Crystal & Symmetry & Case & Method & Remark & Result \\
\hline
monoclinic HfO2 & P21/c & Ag on Hf's site, net spin 0 μB at charge +1 and 1 μB at charge 0 & HSE06 + one-dimensional multiphonon theory & one charge is never the lowest (negative U); the carrier changes its orbital on the way; one vibration describes it poorly; from an extrapolated curve; other routes probably dominate; such values missed their lab check badly, and real capture can be far faster & direct multiphonon capture cross-section at 300 K (electron capture at charge +1) 8.4e-18 cm²; direct multiphonon capture cross-section at 150 K (electron capture at charge +1) 1.6e-17 cm²; direct multiphonon capture cross-section at 450 K (electron capture at charge +1) 6.1e-18 cm²; direct multiphonon capture coefficient at 300 K (electron capture at charge +1) 7.8e-11 cm³/s; activation energy of the capture cross-section near 300 K (electron capture at charge +1) -0.02 eV \\
low quartz (SiO2) & - & substitutional Sc on the Si site, net spin 2 μB at charge +1 and 1 μB at charge 0, in a metastable form at charge +1 & r2SCAN + one-dimensional multiphonon theory with HSE06 coupling & the same atoms are lower as another defect; one charge would lose its carrier to a band; such values missed their lab check badly, and real capture can be far faster & direct multiphonon capture cross-section at 300 K (hole capture at charge 0) 2.6e-18 cm² \\
4H-SiC & P63mc & Ir in an interstitial position, net spin 1 μB at charge +2 and 0 μB at charge +1, in a metastable form at charge +2 & HSE06 + one-dimensional multiphonon theory & one charge is never the lowest (negative U); such values missed their lab check badly, and real capture can be far faster & direct multiphonon capture cross-section at 300 K (hole capture at charge +1) 3.1e-17 cm²; direct multiphonon capture cross-section at 150 K (hole capture at charge +1) 6.1e-18 cm²; direct multiphonon capture cross-section at 450 K (hole capture at charge +1) 5.9e-17 cm²; direct multiphonon capture coefficient at 300 K (hole capture at charge +1) 2.8e-10 cm³/s; activation energy of the capture cross-section near 300 K (hole capture at charge +1) 0.05 eV \\
ZnGaInO4 & P2/m & Ga interstitial, with its cations ordered, net spin 1 μB at charge +2 and 0 μB at charge +1, in a metastable form at charge +1 & DD-r2SCAN + one-dimensional multiphonon theory with HSE06 coupling & one charge is never the lowest (negative U); the same atoms are lower as another defect; near or past the s-wave limit, so it only shows fast capture; such values missed their lab check badly, and real capture can be far faster & direct multiphonon capture cross-section at 300 K (electron capture at charge +2) 9.1e-12 cm² \\
monoclinic Ga2O3 & - & defect pair of the O vacancy and H in an interstitial position, on the O site with 3 Ga neighbours at a mean 1.91 Å, net spin 1 μB at charge +2 and 0 μB at charge +1, in a metastable form at charge +1 & DD-r2SCAN + one-dimensional multiphonon theory with HSE06 coupling & one charge is never the lowest (negative U); the pair isn't bound at some charges; from an extrapolated curve; near or past the s-wave limit, so it only shows fast capture; such values missed their lab check badly, and real capture can be far faster & direct multiphonon capture cross-section at 300 K (electron capture at charge +2) 4.2e-16 cm² \\
β-Si3N4 & - & N vacancy, on the N site with 3 Si neighbours at a mean 1.74 Å, net spin 1 μB at charge 0 and 0 μB at charge -1, in a metastable form at charge 0 & HSE06 + one-dimensional multiphonon theory & other routes probably dominate; such values missed their lab check badly, and real capture can be far faster & direct multiphonon capture cross-section at 300 K (hole capture at charge -1) 1.8e-20 cm²; direct multiphonon capture cross-section at 150 K (hole capture at charge -1) 1.4e-20 cm²; direct multiphonon capture cross-section at 450 K (hole capture at charge -1) 4.8e-20 cm²; direct multiphonon capture coefficient at 300 K (hole capture at charge -1) 2.1e-13 cm³/s; activation energy of the capture cross-section near 300 K (hole capture at charge -1) 0.04 eV \\
diamond cubic Si & - & Cd in an interstitial position, net spin 1 μB at charge +1 and 0 μB at charge 0, in a metastable form at charge +1 & r2SCAN + one-dimensional multiphonon theory with HSE06 coupling & one charge is never the lowest (negative U); one vibration describes it poorly; one charge would lose its carrier to a band; such values missed their lab check badly, and real capture can be far faster & direct multiphonon capture cross-section at 300 K (hole capture at charge 0) 9.4e-21 cm² \\
zincblende GaAs & - & As vacancy, net spin 1 μB at charge 0 and 0 μB at charge -1 & DD-r2SCAN + one-dimensional multiphonon theory with HSE06 coupling & one charge is never the lowest (negative U); one vibration describes it poorly; from an extrapolated curve; other routes probably dominate; near or past the s-wave limit, so it only shows fast capture; such values missed their lab check badly, and real capture can be far faster & direct multiphonon capture cross-section at 300 K (hole capture at charge -1) 5.3e-15 cm² \\
wurtzite GaN & - & substitutional Cr on the Ga site, net spin 2 μB at charge +1 and 3 μB at charge 0 & DD-r2SCAN + one-dimensional multiphonon theory with HSE06 coupling & other routes probably dominate; such values missed their lab check badly, and real capture can be far faster & direct multiphonon capture cross-section at 300 K (electron capture at charge +1) 4.9e-18 cm² \\
alpha-Al2O3 & - & substitutional Os on the Al site, net spin 1 μB at charge -4 and 2 μB at charge -5, in a metastable form at charge -4 & r2SCAN + one-dimensional multiphonon theory with HSE06 coupling & one charge is never the lowest (negative U); the same atoms are lower as another defect; an unsure charge correction; the repulsion is overstated; such values missed their lab check badly, and real capture can be far faster & direct multiphonon capture cross-section at 300 K (electron capture at charge -4) 6.9e-23 cm² \\
zincblende SiGe & - & defect pair of substitutional Ga on the Si site and the Si vacancy, an ordered alloy, net spin 1 μB at charge -2 and 0 μB at charge -3 & DD-r2SCAN + one-dimensional multiphonon theory with HSE06 coupling & the same atoms are lower as another defect; the pair isn't bound at some charges; such values missed their lab check badly, and real capture can be far faster & direct multiphonon capture cross-section at 300 K (electron capture at charge -2) 1.6e-18 cm² \\
diamond-cubic Ge & Fd-3m & substitutional Au dopant, net spin 0 μB at charge +1 and 1 μB at charge 0 & r2SCAN + one-dimensional multiphonon theory with HSE06 coupling & the spin is unsure; the carrier changes its orbital on the way; depends on the cell's size; from an extrapolated curve; such values missed their lab check badly, and real capture can be far faster & direct multiphonon capture cross-section at 300 K (hole capture at charge 0) 6.4e-14 cm² \\